Y3Zr2N4 [C2/m, #12] by r2SCAN → V/N 15.3 Å³/atom
Sb(0001) on top of La2SiO5(100) (X1 oxyorthosilicate type) by r2SCAN+rVV10 with HSE06 band edges → n-type barrier height 3.61 eV
cubic CdSe(110) covered by orthorhombic ScSi(001) by r2SCAN+rVV10 (remark: this method failed a lab check: work of separation) → work of separation (WoS) 1.01 J/m2
InxAl1−xAs (x = 0.5625)/InxGa1−xAs (x = 0.625) heterojunction, (001) orientation, at the in-plane lattice constant of InP by HSE06 with spin–orbit coupling → conduction-band offset (In0.625Ga0.375As minus In0.5625Al0.4375As) -0.512 eV, valence-band offset (In0.5625Al0.4375As minus In0.625Ga0.375As) -0.246 eV, calculated energy gap of In0.5625Al0.4375As 1.29 eV, calculated energy gap of In0.625Ga0.375As 0.536 eV
solid solution of calcium in copper at a temperature of 600 K by r2SCAN → grain-boundary segregation free energy ΔG_seg -1.34 eV, GB segregation energy at the energetically preferred site -1.51 eV, solute misfit volume 14.2 Å^3
hexagonal CdSe(0001)B covered by hexagonal NdGa2(0001), lattice match 3 by r2SCAN+rVV10 → shortest nearest-neighbor distance across the interface 3.04 Å, interface dipole (ID) -1.73 eV
TiS2/1L-SnO contact by r2SCAN+rVV10 with HSE06 band edges (remark: this method failed a lab check: a barrier's change between two contacts, against spectra) → n-type barrier height 3.22 eV, p-type barrier height 0.768 eV
orthorhombic PbO(100)/hexagonal WSe2(0001) by r2SCAN+rVV10 with HSE06 band edges → valence-band offset (PbO minus WSe2) -0.521 eV, conduction-band offset (PbO minus WSe2) 0.963 eV